Calculated properties

formula  space group  system  theory  calculated band gap [eV]
Sc3RuC4  Immm  -  r2SCANh  0.0
Pb2SnF6  Pnma, no. 62  -  HSE06 hybrid DFT  4.5
Mg2WRe2O12  C2/c, no. 15  -  HSE06 hybrid DFT  4.5
Lu3AgSiSe7  P63  -  r2SCAN+rVV10  1.7
Cu3Cl4  I-42m  -  B3LYP  0.0
LiTc3Pd2  R3m, no. 160  ISPIN = 1  r2SCAN meta-GGA  0.0
thallium calcium bromide (TlCaBr3)  Cmcm, no. 63  -  HSE06 hybrid DFT  4.5
Li7RuRh  P3m1  -  r2SCAN meta-GGA  0.0